Within DFT (r2SCAN), Sr3Al2Ge4 [C2/m, no. 12] is found to have a colour parameter L* of 69, an a* of 0.00, a color parameter b* of -4 and a C* (CIELAB color) of 4.

Within DFT (r2SCAN), BaPtGe2Si [I4mm, no. 107] is found to have a colour parameter L* of 74, an a* of 3, a color parameter b* of -2 and a C* (CIELAB color) of 4.

BaAl3Si [I4mm, no. 107] was studied in DFT (r2SCAN), where its colour parameter L* equals 81, its a* equals 0.00, its color parameter b* equals -3 and its C* (CIELAB color) equals 3.

Within DFT (r2SCAN), Ta6Ru5Pt [Immm, no. 71] is found to have a colour parameter L* of 79, an a* of 0.00, a color parameter b* of -3 and a C* (CIELAB color) of 3.